At the r2SCAN shifted to the HSE06 gap level, rhombohedral Na4CeNp3S8 (R-3m) shows a refractive index at long wavelengths of 2.45, an electronic permittivity of 5.99, a refractive index at 589 nm of 2.76, a birefringence at long wavelengths of 0.418, a birefringence at 589 nm of 0.671 and an onset of direct absorption at 1 per μm of 1.58 eV.
According to r2SCAN shifted to the HSE06 gap, monoclinic Ca2TmTaO6 (P21/c) has a refractive index at long wavelengths of 1.96, an electronic permittivity of 3.85, a refractive index at 589 nm of 2.00, a birefringence at long wavelengths of 0.018, a birefringence at 589 nm of 0.019 and a Abbe number of 39.
At the r2SCAN+rVV10 shifted to the HSE06 gap level, monoclinic SrLaAgTe3 (P21/m) shows a refractive index at long wavelengths of 2.74, an electronic permittivity of 7.49, a refractive index at 589 nm of 3.13, a birefringence at long wavelengths of 0.031, a birefringence at 589 nm of 0.066 and an onset of direct absorption at 1 per μm of 2.09 eV.
According to r2SCAN+rVV10 shifted to the HSE06 gap, monoclinic Cs3SmP2S8 (P21/c) has a refractive index at long wavelengths of 2.09, an electronic permittivity of 4.36, a refractive index at 589 nm of 2.16, a birefringence at long wavelengths of 0.056, a birefringence at 589 nm of 0.069 and a Abbe number of 20.
According to r2SCAN+rVV10 shifted to the HSE06 gap, tetragonal Ca8AuBi5 (I-4) has a refractive index at long wavelengths of 3.63, an electronic permittivity of 13.2, a refractive index at 589 nm of 4.16, a birefringence at long wavelengths of 0.124, a birefringence at 589 nm of 0.079 and an onset of direct absorption at 1 per μm of 1.16 eV.
At the r2SCAN shifted to the HSE06 gap level, InAs3O9 (Cc) shows a refractive index at long wavelengths of 1.72, an electronic permittivity of 2.96, a refractive index at 589 nm of 1.75, a birefringence at long wavelengths of 0.023, a birefringence at 589 nm of 0.024 and a Abbe number of 41.
According to r2SCAN+U shifted to the HSE06 gap, monoclinic Fe2Ta2O7 (C2/m) has a refractive index at long wavelengths of 1.97, an electronic permittivity of 3.88, a refractive index at 589 nm of 2.02, a birefringence at long wavelengths of 0.046, a birefringence at 589 nm of 0.054 and a Abbe number of 25.
According to r2SCAN+rVV10 shifted to the HSE06 gap, C10H14O2 (P21) has a refractive index at long wavelengths of 1.68, an electronic permittivity of 2.82, a refractive index at 589 nm of 1.71, a birefringence at long wavelengths of 0.233, a birefringence at 589 nm of 0.263 and a Abbe number of 29.